r2SCAN+rVV10 with HSE06 band edges predicts that a selenium vacancy in Cd3Se2S in Cc (4a site, fractional coordinates 0.38, 0.08, 0.13, growth limit where the defect forms most readily) has a defect formation energy E^f for a mid-gap Fermi level of 1.22 eV.